Calculated properties

Formula & Symmetry & Case & Functional & Result \\
\hline
cubic Cu₁₆Mg₆Si₇ & Fm3̄m & - & r2SCAN & highest mode slope 5.4 cm-1/GPa; highest mode Gruneisen parameter 1.63; least Gruneisen parameter of modes from 50 cm-1 1.3; bulk modulus 123 GPa \\
MgIn2Te4 & I-4 & electrons & r2SCAN + spin-orbit coupling & Seebeck coefficient at 300 K (doping 1e+18 per cm³) -314 μV/K; Seebeck coefficient at 300 K (doping 1e+19 per cm³) -172 μV/K; Seebeck coefficient at 300 K (doping 1e+20 per cm³) -111 μV/K; Seebeck coefficient at 300 K (doping 1e+21 per cm³) -49 μV/K \\
monoclinic Cr₂GaNaO₈ & C2/m & electrons & HSE06 + spin-orbit coupling & Seebeck coefficient at 600 K (doping 1e+18 per cm³) -760 μV/K; Seebeck coefficient at 600 K (doping 1e+19 per cm³) -561 μV/K; Seebeck coefficient at 600 K (doping 1e+20 per cm³) -364 μV/K; Seebeck coefficient at 600 K (doping 1e+21 per cm³) -172 μV/K \\
rhombohedral La₈AsSe₃S₄ & R3̄m & - & r2SCAN & electron phonon coupling lambda 0.32; three lowest branches share of lambda 5 %; superconducting temperature 0.00 K; superconducting temperature anisotropic 0.00 K; Sommerfeld coefficient with phonon enhancement 23 mJ/(K² mol of formula units); states of both spins at Fermi level 0.47 per eV per atom \\